Calculated properties

Fe₈CuNi₃ (No. 164) by PBEsol => cell volume per atom 11.1 Å³/atom